DFT results

r2SCAN+rVV10 run on C₁₄H₁₃BrO₄ [P-1] finished: hole effective mass m_h* at 3° to the [110] axis = 2.8 m_e, hole effective mass m_h* at 5° to the [1−10] axis = 21 m_e
DFT-r2SCAN run on Ba₂Pt₆ZnSi [R-3m] finished: stiffness coefficient c11 = 170 GPa, stiffness coefficient c12 = 97.3 GPa, stiffness coefficient c13 = 77.4 GPa, stiffness coefficient c33 = 147 GPa, stiffness coefficient c44 = 21.2 GPa, stiffness coefficient c14 = -8.3 GPa
r2SCAN+SOC run on CsTl₂NbF₈ [P2/m] finished: valence-band spin-splitting energy = 0.00 meV, valence-band spin-splitting strength α_v = 0.00 eV Å, energy separation of the spin-split conduction bands = 0.00 meV, SOC-induced spin-splitting parameter α (conduction band) = 0.00 eV Å
r2SCAN+U+rVV10 run on Na₃VCl₆ [C2] finished: volume = 23.7 Å³ per atom